DFT results

HSE06 gives the (100) surface of Y2Ge3N4O3 [P-421m] (3.9 Å film) a ⟨d_NN⟩ of 1.849 Å, a film thickness (nucleus to nucleus) of 3.130 Å and a min. internuclear distance of 1.661 Å.
GGA-PBEsol predicts that a (001)-oriented film of LaRuSn (ca. 10 Å thick, in the ordered crystal's own setting, outermost La sites occupied by Y) has a ⟨d_NN⟩ of 2.536 Å, a distance between the outermost atomic planes of 7.776 Å and a distance from a substituted site to the nearest host atom in the film of 2.458 Å.